{"formula": "Mg(0001) [P63/mmc]/BaNb4O6(100) [P4/mmm], coincidence cell 4", "xc": "r²SCAN+rVV10", "W_sep [J/m²]": 1.55, "shortest interatomic distance across the interface [Å]": 2.07, "work function of the film minus that of the substrate [eV]": 0.569}
{"formula": "CdS(110) [F-43m]/Ge3N4(10-10) [P31c]", "xc": "r²SCAN+rVV10", "W_sep [J/m²]": 1.27, "shortest interatomic distance across the interface [Å]": 2.16, "potential step due to the interface dipole [eV]": 0.293}
{"formula": "SrAs2O6", "sg": "P-31m", "xc": "r2SCAN", "W_adh with Ag(001) (DFT, r²SCAN) [J/m²]": 0.26, "interface energy γ_int with the (001) face of silver from r²SCAN [J/m²]": 1.53, "wetting ratio W_ad/2γ with Ag(001) (r²SCAN)": 0.13}
{"formula": "IrSi(010) [Pnma]/Al4CO4(010) [Cmc21]", "xc": "r²SCAN+rVV10", "shortest interatomic distance across the interface [Å]": 1.63, "potential step due to the interface dipole [eV]": 0.116}
{"formula": "film of Ni(111) [Fm-3m] on Ca2PI(0001) [R-3m]", "xc": "r²SCAN+rVV10 with HSE06 band edges", "remark": "this method failed a lab check: a barrier's change between two metals on one substrate", "Schottky barrier Φ_n [eV]": 1.19, "Schottky barrier Φ_p [eV]": 1.14}
{"formula": "film of ThIr5(10-10) [P6/mmm] on MgGeP2(101) [I-42d]", "xc": "r²SCAN+rVV10 with HSE06 band edges", "remark": "this method failed a lab check: a barrier's change between two metals on one substrate", "Schottky barrier Φ_n [eV]": 0.978, "Schottky barrier Φ_p [eV]": 1.11}
{"formula": "MoSe2 on PtO2", "xc": "HSE06 with r²SCAN's spin-orbit shift", "calculated bandgap of the bottom layer [eV]": 3.43, "calculated bandgap of the top layer [eV]": 1.79}
{"formula": "1L-PtTe2/Nb2CS2 interface", "xc": "r²SCAN+rVV10", "rigid work of separation [J/m²]": 0.345, "interlayer spacing at the contact [Å]": 3.28, "contact work function [eV]": 5.82, "sheet-induced vacuum level shift [eV]": -0.916}